Co substituting for Hf in ordered Hf0.5Zr0.5O2 (space group #7) (polar orthorhombic phase, Hf and Zr in alternate (001) planes, charge 0, spin 5/2, about C1 symmetry, nucleus: O with 1 Hf at 2.02 Å, 1 Co at 2.09 Å and 1 Zr at 2.12 Å, 2.09 Å from the atom with the most spin) was studied in r²SCAN on HSE06 geometries (remark: a lower, rearranged state exists; in a test radical the isotropic part was over 25% off the all-electron value), where its Fermi contact hyperfine coupling a_iso of ¹⁷O equals -13.0 MHz and its anisotropic ¹⁷O hyperfine coupling constant b (A∥ = a + 2b) equals -3.93 MHz. Sn5 adsorbed on single-layer 1T-SnS2 (lowest-energy structure found, unreacted with the surface) was studied in rev-vdW-DF2 (remark: the same calculation in r2SCAN+rVV10 missed its lab check; the program warned about an electronic state), where its mean adsorption energy per atom relative to free atoms (positive = exothermic) equals 2.89 eV. Within rev-vdW-DF2 on r²SCAN+rVV10 geometries, the reaction Ge-O + CH3OH → Ge-OCH3 + H-O of one molecule with one Ge-O bond in amorphous GeO2 (at one 1.75 Å bond picked for a low transition state, with the attacked Ge bonded to 4 O, and the leaving O to 2 Ge at an angle of 113° to the bond) (remark: barely checked against measurements; a learned potential made the glass; probably about 0.2 eV too low, to judge by coupled cluster on molecules; the attacked bond doesn't fully break) is found to have an energy of the activated complex relative to the free gas and the bare glass of -0.26 eV and a barrier height from the molecule's lowest-energy configuration adjacent to the bond of 0.47 eV. Within PW6B95-D3(BJ)//ωB97X-D3(BJ), the reactant complex (RC) of the protolysis GaF3(g) + H2O2(g) → Ga(OOH)F2(g) + HF(g) (S = 0) (remark: not checked against measurements) is found to have a H − H(separated reactants) at 298 K of -95.9 kJ mol⁻¹. the reaction SiH2I2* → SiH2I* + I* on Si-terminated NiSi2(111) precovered with 7.8 Cl per nm² (1.15 nm² cell) was studied in r²SCAN+rVV10//rev-vdW-DF2 (remark: the same calculation in rev-vdW-DF2 missed its lab check on clean surfaces' barriers; the barrier may be too high, as the path starts above the reactants' lowest state; the surface itself rearranges; the layer rearranges into a higher form than its reference, and a lower one may exist), where its barrier height from the adsorbed reactant to the transition state equals 3.06 eV, its transition-state level on the energy profile, with the gas-phase reactant as zero equals 2.71 eV and its TS energy shift, covered minus clean surface, gas-referenced equals 2.94 eV. Within HSE06, oxygen vacancy (V_O) close to the interface between amorphous HfO2 and amorphous Al2O3 (0.9 Å from interface 1 in a-HfO2, coordinated by 1 Al and 2 Hf) (remark: one site in one model; the defect moves or rebonds away from this site; not converged with the cell's size; a lower structure may be missing; this method missed its lab check) is found to have an E(+2/0) − E_V, with E_V of amorphous HfO2 of 4.04 eV, a depth of the (+2/0) defect level below the conduction band edge of amorphous HfO2 of 1.51 eV, an E(+2/0) − E_V, with E_V of amorphous Al2O3 of 4.20 eV and a depth of the (+2/0) defect level below the conduction band edge of amorphous Al2O3 of 1.24 eV. Hf on Al's site in wurtzite AlN (space group P63mc) (charge 0, spin 1/2, about Cs symmetry, nucleus: Al with 4 N at 1.87 to 1.89 Å, 3.26 Å from the atom with the most spin) was studied in r²SCAN on HSE06 geometries, where its ²⁷Al quadrupolar coupling constant equals 1.38 MHz and its ∫(ρ↑ − ρ↓) dV over the atom's Voronoi cell equals 0.010 electrons. A Fe–Li defect pair (Fe_Ga–Li_Ga) in GaN (gallium nitride) (charge +1, spin 3, about Cs symmetry, nucleus: N with 3 Ga at 1.95 to 1.96 Å and 1 Li at 2.20 Å, 3.85 Å from the atom with the most spin, mean of 2 alike) was studied in r²SCAN on HSE06 geometries (remark: may be spin-contaminated; in a test radical the isotropic part was over 25% off the all-electron value), where its isotropic hyperfine parameter A_iso of ¹⁴N equals 7.15 MHz and its ¹⁴N dipolar HFCC A_dip (A∥ = A_iso + 2A_dip) equals 5.14 MHz. a free-standing (-111) film of 6 cation layers cut from monoclinic (P21/c) ZrO2 (bare, doped with 1 La for Zr and 1 F for O per 44 Å² cell, dopants in the outermost cation layer) was studied in r²SCAN+rVV10 (remark: not checked against measurements; the k-mesh can miss a band edge), where its ionisation energy I for the face near the dopant sites equals 6.07 eV, its ionization energy at the surface far from the dopants equals 6.84 eV, its electron affinity of the surface near the dopants equals 2.19 eV, its far-side electron affinity equals 2.97 eV and its calculated bandgap (counting any surface states) equals 3.88 eV. the aqueous cleavage of the Sc-N bond of ScCl2(H2O)-NHSc(OH)2(H2O) (a cluster model of ScN) by acid hydrolysis with H3O⁺ (3 further explicit waters, etchant at 1 mol/L, hydrolysis) was studied in LC-ωPBE-D3(BJ)/SMD//B3LYP-D4 (remark: this method missed its lab check; includes the metal's uptake of water; the metal may hold too few waters; forms with a further bridge, which can be much lower, were left out), where its ΔG of the reactant complex vs. separated reactants (25 °C) equals -130.3 kJ mol⁻¹, its Gibbs energy of the transition state relative to the separated reactants (Sc-N breaks and 2 H transfers, 25 °C) equals -64.0 kJ/mol and its relative Gibbs energy of the post-reaction complex (25 °C, separated reactants as zero) equals -172.9 kJ mol⁻¹. a single Rh adatom on Pt(111) was studied in transition-state theory on PBEsol with r²SCAN+rVV10's prefactor (remark: the same calculation in r2SCAN+rVV10 missed its lab check on barriers), where its per-path rate constant for hopping in the lowest-barrier direction at 25 °C equals 1.2e+08 s⁻¹, its per-path rate constant for hopping in the lowest-barrier direction at 100 °C equals 8.1e+08 s⁻¹, its per-path rate constant for hopping in the lowest-barrier direction at 250 °C equals 7.3e+09 s⁻¹ and its per-path rate constant for hopping in the lowest-barrier direction at 400 °C equals 2.5e+10 s⁻¹. Within DD-PBE0 on HSE06 geometries, Cl on O's site next to Li on Ga's site in beta-Ga2O3 (space group C2/m) (charge +1, spin 1, on the Ga site with 4 O at a mean 1.84 Å and the O site with 3 Ga at a mean 1.91 Å, about Cs symmetry, nucleus: Ga with 4 O at 1.81 to 1.86 Å, 3.26 Å from the atom with the most spin) (remark: the isotropic part lacks core polarization) is found to have an isotropic hyperfine parameter a(⁶⁹Ga) of -21.6 MHz and an anisotropic part (A∥ − a_iso)/2 of the ⁶⁹Ga hyperfine interaction of 0.42 MHz.